Q: What does r2SCAN+rVV10 give for a surface Co atom (bonded to 7 Si, and to Zr of the adsorbate; 0.6 Å below the adsorbate-free surface's top heavy atom; one of 3 alike) beside intact adsorbed Zr(NEtMe)4 on CoSi2(111) (bare, Si-Co-Si termination) (coverage 0.91 per nm²)?
A: The smallest bonded Co–Si distance is 2.27 angstrom, the longest Co–Si bond is 2.34 angstrom and the r(Co_surf–Zr_ads) is 3.23 angstrom.